Computed values

We ran HSE06 on Zn_Ni in Ni2YCaAs2 in P6_3/mmc, No. 194 (substitution level 1/12) and found that its near-Fermi-level density of states (DOS, window half-width ≈ 0.4 eV) is 0.242 states/eV per atom.
We ran HISS on Sb substituting for Nb (site 2 of 2) in Nb3SnS6 in P6322 (1 in 12) and found that its near-Fermi-level density of states (DOS, window half-width ≈ 0.4 eV) is 0.250 states/eV per atom.
When the Rh3Ti2(001) surface in I4/mmm, No. 139 (14.9-Å-thick slab) is calculated with r2SCAN, the surface energy σ is 1.72 J/m2.
When the Zn4AgNi(100) surface in C2/m, No. 12 (8.6-Å-thick slab) is calculated with r2SCAN, the vacuum work function is 3.69 eV.
When Li_Mg (site 1 of 2) in ZnCd3Mg2Te6 in Cm, No. 8 (dopant: Li, 25%) is calculated with r2SCAN, the cell parameter a is 15.06 Å, the b lattice parameter is 4.496 Å, the lattice constant c is 13.06 Å, the avg. dopant–NN distance (4 neighbors) is 2.754 Å and the lattice volume change on a per-atom basis is -1.101 %.
When Mo substituting for Ta in TaWGe in P31m (1 in 9) is calculated with r2SCAN+SOC (remark: doubtful: it includes the strain energy of another functional's geometry), the ΔE_sub is 0.98 eV.
When the (10-11) surface of Au2AgZn4 in R-3m (11.1 Å film) is calculated with r2SCAN, the average nearest-neighbor distance is 2.574 Å, the distance between the top and bottom atomic planes of the slab is 9.975 Å and the shortest interatomic contact is 2.551 Å.
We ran r2SCAN on NiYLa2 in Pnma, No. 62 (remark: doubtful: it includes the strain energy of another functional's geometry) and found that its ΔEf is -0.17 eV atom⁻¹.
When Rh4CuNiAl6 in C2/m is calculated with r2SCAN, the ΔEf is -0.90 eV atom⁻¹.
We ran HSE12 on H_i^0 in TiScBa2O6 in Fm-3m, No. 225 (periodic cell with 30 atoms) and found that its total spin moment ms of the cell is 2 Bohr magnetons and its largest atomic spin magnetic moment is 0.470 Bohr magnetons.
We ran HISS+SOC on an isolated sheet of CaSrI4 in P2/m, No. 10 (2-layer) and found that its electron affinity χ is 2.43 eV.
We ran r2SCAN on AlCuTi in P-6m2, No. 187 and found that its cell parameter a is 4.186 Å and its lattice constant c is 2.895 Å.